At the DFT (r2SCAN) level, Y<sub>3</sub>CoAl<sub>3</sub> (#12) shows a mean Bader charge on yttrium atoms of 1.45 e, a mean Bader charge on cobalt atoms of -2.35 e and a mean Bader charge on aluminum atoms of -0.67 e.
According to DFT (r2SCAN), La<sub>2</sub>Co<sub>2</sub>Ge<sub>2</sub>N (#12) has a mean Bader charge on lanthanum atoms of 1.54 e, a mean Bader charge on cobalt atoms of 0.00 e, a mean Bader charge on germanium atoms of -0.80 e and a mean Bader charge on nitrogen atoms of -1.48 e.